Calculated properties

Calculations on TiRh2Pd2 (Cmmm) with r2SCAN meta-GGA yield a magnetic moment of 0.00 Bohr magnetons per atom. With r²SCAN+U, we obtain for CoScI4F (P-42c) a magnetic moment of 0.00 Bohr magnetons per atom. Calculations on GdPdSb (P63mc) with DFT (PBE) yield a magnetic moment of 2.33 Bohr magnetons per atom. Calculations on RbHoSe2 (R-3m) with DFT (PBE) (remark: 4f moments left out) yield a magnetic moment of 0.00 Bohr magnetons per atom. With r2SCAN meta-GGA, we obtain for WOCl2 (I41/amd) a magnetic moment of 0.00 Bohr magnetons per atom. With r2SCAN meta-GGA, we obtain for Ba7BrClF12 (P-6) a magnetic moment of 0.00 Bohr magnetons per atom. With r²SCAN+U, we obtain for manganous carbonate (MnCO3) (R3) a magnetic moment of 0.00 Bohr magnetons per atom. Calculations on BaCd(CO3)2 (P21/m) with r2SCAN meta-GGA yield a magnetic moment of 0.00 Bohr magnetons per atom. With r2SCAN meta-GGA, we obtain for ThHf2N2 (R-3m) a magnetic moment of 0.00 Bohr magnetons per atom. Calculations on lanthanum silver oxysulfide (LaAgOS) (P4/nmm) with r²SCANh yield a magnetic moment of 0.00 Bohr magnetons per atom. Calculations on KCrCl3 (Cc) with r²SCAN+U+rVV10 yield a magnetic moment of 0.00 Bohr magnetons per atom. Calculations on Mn3Zn3SiAs2 (Amm2) with r2SCAN meta-GGA yield a magnetic moment of 0.42 Bohr magnetons per atom. Calculations on epsilon-silver vanadium oxide (C2/m) with r²SCAN+rVV10 yield a magnetic moment of 0.00 Bohr magnetons per atom. With r²SCAN+rVV10, we obtain for Tl3Ag(SeO3)2 (P-3m1) a magnetic moment of 0.00 Bohr magnetons per atom. Calculations on GdMn2PN (Cmcm) with r2SCAN meta-GGA yield a magnetic moment of 0.00 Bohr magnetons per atom. With r²SCAN+U, we obtain for iron(III) oxychloride (FeOCl) (Pca21) a magnetic moment of 0.00 Bohr magnetons per atom. With DFT (PBE), we obtain for beryllium carbonate (BeCO3) (P4122) a magnetic moment of 0.00 Bohr magnetons per atom. With r2SCAN meta-GGA, we obtain for FeBe3 (P63/mmc) a magnetic moment of 0.45 Bohr magnetons per atom. Calculations on Li2InAlS4 (Pc) with r²SCAN+rVV10 yield a magnetic moment of 0.00 Bohr magnetons per atom. Calculations on LiSc3Al2 (P-3m1) with r2SCAN meta-GGA yield a magnetic moment of 0.00 Bohr magnetons per atom. With DFT (PBE), we obtain for Ni9Se6S2 (Fm-3m) a magnetic moment of 0.00 Bohr magnetons per atom. Calculations on MgMnAlH6 (P4/nmm) with r2SCAN meta-GGA yield a magnetic moment of 0.00 Bohr magnetons per atom. With r²SCAN+rVV10, we obtain for SnI2F2 (P2/c) a magnetic moment of 0.00 Bohr magnetons per atom. With r²SCAN+rVV10, we obtain for CuFeCl6 (P2/c) a magnetic moment of 0.62 Bohr magnetons per atom. Calculations on BaLu2ZnO5 (Pnma) with HSE06 hybrid DFT yield a magnetic moment of 0.00 Bohr magnetons per atom. Calculations on K3CrF6 (R-3) with r²SCAN+U yield a magnetic moment of 0.30 Bohr magnetons per atom. Calculations on CsFeSbAs (I4/mmm) with r²SCAN+rVV10 yield a magnetic moment of 0.00 Bohr magnetons per atom. With r2SCAN meta-GGA, we obtain for Ti4Ni3 (P6/mmm) a magnetic moment of 0.00 Bohr magnetons per atom. Calculations on LiAuCl2 (P42/mcm) with r2SCAN meta-GGA yield a magnetic moment of 0.00 Bohr magnetons per atom. Calculations on antifluorite K2IrCl6 with r²SCAN+rVV10 yield a magnetic moment of 0.11 Bohr magnetons per atom. Calculations on tin dibromide (SnBr2) (Pmn21) with r²SCAN+rVV10 yield a magnetic moment of 0.00 Bohr magnetons per atom. With r²SCAN+U, we obtain for RbLi2NiF6 (P-1) (remark: the magnetic order is undecided) a magnetic moment of 0.10 Bohr magnetons per atom.